Calculated properties

Ba2Pd5As3 in Ibam was studied in DFT (r2SCAN), where its calculated density equals 8.08 g/cm³, its decomposition energy (negative if stable) equals 58 meV/atom, its E_coh equals 4.08 eV atom⁻¹ and its density of states at the Fermi level equals 0.62 per eV per atom. NbCoSn in F-43m was studied in r2SCAN+rVV10, where its calculated density equals 8.69 g/cm³, its decomposition energy (negative if stable) equals -145 meV/atom and its E_coh equals 5.40 eV atom⁻¹. Measurements on NbCoSn (F-43m) find a density of 8.54 g/cm³ (MgAgAs type, X-ray density). Bi2MgSnO6 in R3 was studied in DFT (r2SCAN), where its calculated density equals 8.19 g/cm³, its decomposition energy (negative if stable) equals 31 meV/atom and its E_coh equals 4.42 eV atom⁻¹. Zr5AlSn3 in P63/mcm was studied in DFT (r2SCAN), where its calculated density equals 7.19 g/cm³, its decomposition energy (negative if stable) equals -23 meV/atom, its E_coh equals 5.28 eV atom⁻¹ and its density of states at the Fermi level equals 0.64 per eV per atom. Ba4Zr3O10 in I4/mmm was studied in r2SCAN+rVV10, where its calculated density equals 6.16 g/cm³, its decomposition energy (negative if stable) equals 0 meV/atom and its E_coh equals 6.83 eV atom⁻¹. CdZn4S5 in P3m1 was studied in DFT (r2SCAN), where its calculated density equals 4.29 g/cm³, its decomposition energy (negative if stable) equals 23 meV/atom and its E_coh equals 3.08 eV atom⁻¹. Co2CuSn in I4/mmm was studied in DFT (r2SCAN), where its calculated density equals 9.38 g/cm³, its decomposition energy (negative if stable) equals 190 meV/atom, its E_coh equals 3.96 eV atom⁻¹ and its density of states at the Fermi level equals 0.57 per eV per atom. Within DFT (r2SCAN), Pt15Sc16VO56 in R-3m is found to have a calculated density of 7.98 g/cm³, a decomposition energy (negative if stable) of 13 meV/atom and an E_coh of 5.77 eV atom⁻¹.